At the r2SCAN+rVV10 level, C17H15ClCuN2O2 [P-1] shows a field gradient Vzz (Cu) of -12.7 ×10²¹ V/m², a field gradient's asymmetry (Cu) of 0.16, a quadrupole coupling size (Cu) of 67.8 MHz, a highest NQR line (Cu) of 34.0 MHz, a field gradient Vzz (Cl) of 5.00 ×10²¹ V/m² and a field gradient's asymmetry (Cl) of 0.18.
According to DFT (r2SCAN), BaLaCuO2(BO3) [P4bm] has a field gradient Vzz (Ba) of 7.54 ×10²¹ V/m², a field gradient's asymmetry (Ba) of 0.00, a quadrupole coupling size (Ba) of 43.0 MHz, a highest NQR line (Ba) of 21.5 MHz, a field gradient Vzz (La) of -0.42 ×10²¹ V/m² and a field gradient's asymmetry (La) of 0.00.
According to DFT (r2SCAN), K2AgInF6 [R-3] has a field gradient Vzz (In) of 0.54 ×10²¹ V/m², a field gradient's asymmetry (In) of 0.00, a quadrupole coupling size (In) of 10.1 MHz, a highest NQR line (In) of 1.68 MHz, a field gradient Vzz (F) of 8.28 ×10²¹ V/m² and a field gradient's asymmetry (F) of 0.03.
According to r2SCAN+rVV10, Fr2BiInI6 [Fm-3m] has a field gradient Vzz (Fr) of 0.00 ×10²¹ V/m², a field gradient Vzz (Bi) of 0.00 ×10²¹ V/m², a field gradient Vzz (In) of 0.00 ×10²¹ V/m², a field gradient Vzz (I) of 41.6 ×10²¹ V/m², a field gradient's asymmetry (I) of 0.00 and a quadrupole coupling size (I) of 693 MHz.
At the DFT (r2SCAN) level, ScRh6GeP3 [P-6] shows a field gradient Vzz (Sc) of -0.62 ×10²¹ V/m², a field gradient's asymmetry (Sc) of 0.00, a quadrupole coupling size (Sc) of 3.31 MHz, a highest NQR line (Sc) of 0.710 MHz, a field gradient Vzz (Ge) of -0.44 ×10²¹ V/m² and a field gradient's asymmetry (Ge) of 0.00.
According to DFT (r2SCAN), Fe12Ge3As2 [R32] has a field gradient Vzz (Ge) of 5.64 ×10²¹ V/m², a field gradient's asymmetry (Ge) of 0.40, a quadrupole coupling size (Ge) of 26.7 MHz, a highest NQR line (Ge) of 4.40 MHz, a field gradient Vzz (As) of -3.07 ×10²¹ V/m² and a field gradient's asymmetry (As) of 0.00.
According to DFT (r2SCAN), Pd8In2Ga [Immm] has a field gradient Vzz (In) of -3.52 ×10²¹ V/m², a field gradient's asymmetry (In) of 0.10, a quadrupole coupling size (In) of 65.7 MHz, a highest NQR line (In) of 10.9 MHz, a field gradient Vzz (Ga) of 5.76 ×10²¹ V/m² and a field gradient's asymmetry (Ga) of 0.38.
At the DFT (r2SCAN) level, Y3AgAu2In3 [P-62m] shows a field gradient Vzz (Y) of -3.95 ×10²¹ V/m², a field gradient's asymmetry (Y) of 0.83, a field gradient Vzz (Ag) of 4.97 ×10²¹ V/m², a field gradient's asymmetry (Ag) of 0.00, a field gradient Vzz (In) of -5.78 ×10²¹ V/m² and a field gradient's asymmetry (In) of 0.05.
According to DFT (r2SCAN), CaAgAl3 [I4mm] has a field gradient Vzz (Ca) of 1.61 ×10²¹ V/m², a field gradient's asymmetry (Ca) of 0.00, a quadrupole coupling size (Ca) of 1.59 MHz, a highest NQR line (Ca) of 0.341 MHz, a field gradient Vzz (Ag) of -7.44 ×10²¹ V/m² and a field gradient's asymmetry (Ag) of 0.00.
According to r2SCAN+U, RbCrUO6 [P2_1/c] has a field gradient Vzz (Rb) of -3.58 ×10²¹ V/m², a field gradient's asymmetry (Rb) of 0.52, a quadrupole coupling size (Rb) of 11.5 MHz, a highest NQR line (Rb) of 6.02 MHz, a field gradient Vzz (Cr) of 10.5 ×10²¹ V/m² and a field gradient's asymmetry (Cr) of 0.08.
According to DFT (r2SCAN), LaScRuSi2 [I-4m2] has a field gradient Vzz (Si) of -3.66 ×10²¹ V/m² and a field gradient's asymmetry (Si) of 0.30.
At the DFT (r2SCAN) level, Ti2AgN [Pmmn] shows a field gradient Vzz (Ag) of -1.02 ×10²¹ V/m², a field gradient's asymmetry (Ag) of 0.94, a field gradient Vzz (N) of -0.66 ×10²¹ V/m², a field gradient's asymmetry (N) of 0.06, a quadrupole coupling size (N) of 0.327 MHz and a highest NQR line (N) of 0.250 MHz.
At the r2SCAN+rVV10 level, K3NdAs2S8 [C2/c] shows a field gradient Vzz (As) of -4.31 ×10²¹ V/m², a field gradient's asymmetry (As) of 0.21, a quadrupole coupling size (As) of 32.4 MHz and a highest NQR line (As) of 16.3 MHz.
According to r2SCAN+rVV10, SrCeP2 [R-3m] has a field gradient Vzz (P) of 0.75 ×10²¹ V/m² and a field gradient's asymmetry (P) of 0.00.
At the DFT (r2SCAN) level, PuSF [P4/nmm] shows a field gradient Vzz (S) of -2.24 ×10²¹ V/m², a field gradient's asymmetry (S) of 0.00, a quadrupole coupling size (S) of 3.75 MHz, a highest NQR line (S) of 1.88 MHz, a field gradient Vzz (F) of 1.84 ×10²¹ V/m² and a field gradient's asymmetry (F) of 0.00.
According to DFT (r2SCAN), Sr2ZrGeS5 [Cmc21] has a field gradient Vzz (Zr) of -9.90 ×10²¹ V/m², a field gradient's asymmetry (Zr) of 0.40, a quadrupole coupling size (Zr) of 42.1 MHz, a highest NQR line (Zr) of 12.3 MHz, a field gradient Vzz (Ge) of -5.19 ×10²¹ V/m² and a field gradient's asymmetry (Ge) of 0.94.
According to r2SCAN+U, KFeF4 [Pnma] has a field gradient Vzz (Fe) of -7.30 ×10²¹ V/m² and a field gradient's asymmetry (Fe) of 0.02.
At the r2SCAN+rVV10 level, Cs2SnBr2F4 [I4/mmm] shows a field gradient Vzz (Cs) of 7.13 ×10²¹ V/m², a field gradient's asymmetry (Cs) of 0.00, a quadrupole coupling size (Cs) of 0.591 MHz, a highest NQR line (Cs) of 0.127 MHz, a field gradient Vzz (Sn) of 2.32 ×10²¹ V/m² and a field gradient's asymmetry (Sn) of 0.00.
At the r2SCAN+U level, Li2Fe(AsO4)(CO3) [P21/m] shows a field gradient Vzz (C) of 3.19 ×10²¹ V/m², a field gradient's asymmetry (C) of 0.27, a field gradient Vzz (As) of 2.63 ×10²¹ V/m², a field gradient's asymmetry (As) of 0.41, a quadrupole coupling size (As) of 19.8 MHz and a highest NQR line (As) of 10.1 MHz.
At the DFT (r2SCAN) level, Ca2CrH6 [Fm-3m] shows a field gradient Vzz (Ca) of -0.96 ×10²¹ V/m², a field gradient's asymmetry (Ca) of 0.00, a quadrupole coupling size (Ca) of 0.951 MHz, a highest NQR line (Ca) of 0.204 MHz, a field gradient Vzz (Cr) of 6.31 ×10²¹ V/m² and a field gradient's asymmetry (Cr) of 0.00.
At the DFT (r2SCAN) level, SrNi5P3 [Cmcm] shows a field gradient Vzz (Sr) of 2.19 ×10²¹ V/m², a field gradient's asymmetry (Sr) of 0.37, a quadrupole coupling size (Sr) of 16.2 MHz and a highest NQR line (Sr) of 2.66 MHz.
According to DFT (r2SCAN), Sc6PSe5 [C2/m] has a field gradient Vzz (P) of -0.08 ×10²¹ V/m² and a field gradient's asymmetry (P) of 0.77.
According to DFT (r2SCAN), LaSc2Pd [P4/mmm] has a field gradient Vzz (La) of -9.33 ×10²¹ V/m², a field gradient's asymmetry (La) of 0.00, a quadrupole coupling size (La) of 46.5 MHz, a highest NQR line (La) of 9.96 MHz, a field gradient Vzz (Sc) of 1.47 ×10²¹ V/m² and a field gradient's asymmetry (Sc) of 0.00.
At the DFT (r2SCAN) level, K2TiO2S [C2/c] shows a field gradient Vzz (S) of -2.35 ×10²¹ V/m², a field gradient's asymmetry (S) of 0.55, a quadrupole coupling size (S) of 3.94 MHz and a highest NQR line (S) of 2.07 MHz.